Simulation summary

r2SCAN+rVV10 run on Pd(111) (Fm-3m) deposited on BeSiN2(100) (Pna21) finished: minimum atom–atom distance between film and substrate = 2.06 Å, interface dipole potential step ΔV = 0.18 eV